Calculated properties

## Bi₂Ni₅O₁₂ (bismuth nickel oxide) [C2/m]
hybrid DFT (HSE06) results
calculated least direct gap: 1.65 eV

## Li3Mn(CN2)N [P4/nmm]
r2SCAN+rVV10 results
largest atomic moment: 3.41 μB
magnetisation: 0.00 T
lead of parallel spins over the best other order: -873 meV per magnetic atom

## NiCr2O4 [I41md]
DFT (r2SCAN) results
density: 5.26 g/cm³
energy above competing phases: 27 meV/atom
cohesive energy: 5.33 eV/atom
lab value: NiCr2O4 (spinel, Fd-3m): density = 5.27 g/cm³

## KCuZrTe3 [Cmcm]
DFT (PBE) results
volume: 30.4 Å³/atom